Q: What does r2SCAN+rVV10 give for monoclinic RuAs₄ (C2/c)?
A: The formation energy is -0.23 eV/atom.

Q: What does r2SCAN give for HoCoSi (Pnma)?
A: The volume is 16.3 Å³/atom.

Task: estimate the r2SCAN result for orthorhombic Ta₃MoTc₃ (Cmmm).
Answer: bulk modulus 272 GPa

Q: What does Boltzmann equation in r2SCAN+U give for triclinic Hf₂MoO₆ (P-1) (remark: without scattering by spins)?
A: The ratio of the best direction's lattice thermal conductivity to the worst's at 300 K by the Boltzmann equation in r2SCAN+U is 1.67, the lattice thermal conductivity in its worst direction at 300 K by the Boltzmann equation in r2SCAN+U is 15.01 W/(m K) and the mean lattice thermal conductivity at 300 K by the Boltzmann equation in r2SCAN+U is 19.37 W/(m K).